{"compound": "pair of neutral Be and Cu atoms in vacuum", "system": "head-on impact, CM-frame energies, lowest electronic state obtained", "method": "scalar-relativistic MP2", "remark": "not checked against measurements", "minimum approach distance at an energy of 1 eV [Å]": 1.469, "minimum approach distance at an energy of 3 eV [Å]": 1.349, "minimum approach distance at an energy of 10 eV [Å]": 1.131, "minimum approach distance at an energy of 30 eV [Å]": 0.896, "minimum approach distance at an energy of 100 eV [Å]": 0.666, "minimum approach distance at an energy of 300 eV [Å]": 0.4746}
{"compound": "an isolated pair of neutral Ag and Bi atoms", "system": "lowest electronic state found, head-on collision, by centre-of-mass energy", "method": "scalar-relativistic LDA", "remark": "not checked against measurements; lacks spin-orbit coupling, which matters here", "minimum approach distance at an energy of 1 eV [Å]": 2.019, "minimum approach distance at an energy of 3 eV [Å]": 1.927, "minimum approach distance at an energy of 10 eV [Å]": 1.753, "minimum approach distance at an energy of 30 eV [Å]": 1.539, "minimum approach distance at an energy of 100 eV [Å]": 1.274}
{"compound": "an isolated pair of neutral Ar and Cr atoms", "system": "lowest electronic state found, head-on collision, by centre-of-mass energy", "method": "scalar-relativistic MP2", "remark": "not checked against measurements", "minimum approach distance at an energy of 3000 eV [Å]": 0.3177}
{"compound": "pair of neutral P and Zn atoms in vacuum", "system": "head-on impact, CM-frame energies, lowest electronic state obtained", "method": "scalar-relativistic CCSD(T)", "remark": "not checked against measurements", "minimum approach distance at an energy of 1000 eV [Å]": 0.4774, "minimum approach distance at an energy of 3000 eV [Å]": 0.319}